Q: What does PBEsol give for rhombohedral ordered Mg0.5Hg0.5S (R-3m)?
A: The hole mass (harmonic mean over directions) is 0.965 m_e, the elastic constant C11 is 54.40 GPa, the elastic constant C12 is 27.01 GPa, the elastic constant C13 is 33.40 GPa and the elastic constant C33 is 197.0 GPa.

Q: What does r2SCAN give for monoclinic Cd4Zn2S3Te3 (Cm)?
A: The hole mass (harmonic mean over directions) is 0.275 m_e.